{"compound": "Ta2Se", "space_group": "P4/nmm", "system": "Ge substituting for Ta (13-fold site), 1 in 16", "method": "HSE06+D3(BJ)", "density of states N(E) averaged over approximately EF ± 0.4 eV [states/eV per atom]": 0.344}
{"compound": "Au3Ag2In", "space_group": "Pmmn", "system": "neutral In-on-Ag antisite, 24-atom cell", "method": "PBEsol", "density of states N(E) averaged over approximately EF ± 0.4 eV [states/eV per atom]": 0.295}
{"compound": "Zr3Ti3GeSi2", "space_group": "P-62m", "system": "(10-10) surface, 18.2 Å film", "method": "r2SCAN", "avg. NN distance rNN [Å]": 2.665, "slab thickness between the outermost nuclei [Å]": 16.90, "minimum distance between any two atoms [Å]": 2.573}
{"compound": "chalcopyrite AgAlSe2", "space_group": "I-42d", "system": "Ge substituting for Se, 1 in 16", "method": "PBEsol", "calculated widest DOS gap near the Fermi level EF [eV]": 0.428, "calculated HOMO-LUMO energy gap ΔEHL [eV]": 0.428, "measured": "undoped AgAlSe2 (chalcopyrite, I-42d): band gap 2.55 eV"}
{"compound": "AtPZn2", "space_group": "I-42d, no. 122", "system": "(110) slab, d_slab = 6.3 Å", "method": "PBEsol", "specific surface energy [J/m2]": 0.42}
{"compound": "AlGa4Sb3Se3", "space_group": "Pmm2, no. 25", "method": "r2SCAN", "hole effective mass (harmonic mean over directions) [m_e]": 0.237, "formation energy referenced to the Pmm2 phases of Al5Sb3Se3 and Ga5Sb3Se3 [meV atom⁻¹]": 28.44}
{"compound": "ZrCr2Al4", "space_group": "I4/mmm", "method": "r2SCAN", "unit-cell parameter a [Å]": 6.457, "c lattice constant [Å]": 4.996, "ρ [g/cm3]": 4.833, "avg. NN distance rNN [Å]": 2.562, "minimum distance between any two atoms [Å]": 2.498}
{"compound": "AsBaBiCu", "space_group": "P4/nmm, no. 129", "system": "(100) slab, d_slab = 8.7 Å", "method": "HSE06", "calculated energy band gap [eV]": 0.00}
{"compound": "AgPd5Sn3", "space_group": "P63/mcm, no. 193", "system": "neutral V_Pd (11-fold site), supercell of 36 atoms", "method": "r²SCAN+SOC", "density of states N(E) averaged over approximately EF ± 0.4 eV [states/eV per atom]": 0.340}
{"compound": "SrClBr", "space_group": "P4/nmm", "system": "neutral Br interstitial, 24-atom cell", "method": "PBEsol", "calculated widest DOS gap near the Fermi level EF [eV]": 4.105, "calculated HOMO-LUMO energy gap ΔEHL [eV]": 0.000}
{"compound": "Cd3S5Zn2", "space_group": "C2, no. 5", "system": "P_S (site 2 of 3), with 20% phosphorus", "method": "r2SCAN", "calculated widest DOS gap near the Fermi level EF [eV]": 1.770, "calculated HOMO-LUMO energy gap ΔEHL [eV]": 0.000}
{"compound": "Au2Pt7Sr3", "space_group": "C2/m, no. 12", "system": "Cd_Au, 1 out of 6", "method": "r2SCAN", "substitutional energy [eV]": -0.18}
{"compound": "MgZr", "space_group": "P4/nmm, no. 129", "system": "(101) slab, d_slab = 8.7 Å", "method": "PBEsol", "specific surface energy [J/m2]": 1.37}
{"compound": "Au2PdSn", "space_group": "I-4m2, no. 119", "method": "MACE-MPA-0 (machine-learned potential)", "remark": "without LO-TO splitting", "top zone-centre optical mode [cm^-1]": 125}
{"compound": "K2MoO2S2", "space_group": "C2/c, no. 15", "method": "DD-RSH-CAM", "calculated widest DOS gap near the Fermi level EF [eV]": 4.452, "calculated HOMO-LUMO energy gap ΔEHL [eV]": 4.452}
{"compound": "Ge2MgSc2", "space_group": "P4/mbm, no. 127", "system": "neutral V_Ge, supercell of 30 atoms", "method": "r2SCAN", "density of states N(E) averaged over approximately EF ± 0.4 eV [states/eV per atom]": 0.386}
{"compound": "Co3Mn3Si2", "space_group": "R3m, no. 160", "method": "PET-OMat-S (machine-learned potential)", "average volume per atom [Å3/atom]": 11.1}
{"compound": "Al6CuNiPt2", "space_group": "P3m1, no. 156", "system": "neutral V_Al (next to 3 Ni and 3 Pt), supercell of 30 atoms", "method": "r2SCAN", "mean outward relaxation of the nearest neighbours around the defect [Å]": -0.023, "maximum displacement of a host atom from its unrelaxed position [Å]": 0.059}
{"compound": "AgAl3Ge2La3", "space_group": "P-62m, no. 189", "system": "(10-10) slab, d_slab = 6.3 Å", "method": "HSE06", "work function Φ [eV]": 2.58}
{"compound": "HfO2", "space_group": "C2/m, no. 12", "system": "(001) slab, d_slab = 8.1 Å", "method": "WC", "valence band maximum below the vacuum level [eV]": 8.12}
{"compound": "Cs2AgF5", "space_group": "P4/mmm", "method": "r²SCAN+rVV10", "E_form [eV per atom]": -2.20}
{"compound": "HfPbPt2", "space_group": "P4/mmm, no. 123", "method": "rSCAN", "density of states N(E) averaged over approximately EF ± 0.4 eV [states/eV per atom]": 0.602}
{"compound": "Nb", "system": "(001) film, about 14 Å thick, with Ta for the outermost Nb", "method": "r2SCAN", "work function Φ [eV]": 4.90}
{"compound": "RuSnTiV", "space_group": "F-43m, no. 216", "system": "(110) slab, d_slab = 8.9 Å", "method": "HSE12s", "remark": "doubtful: it includes the strain energy of another functional's geometry", "specific surface energy [J/m2]": 2.13}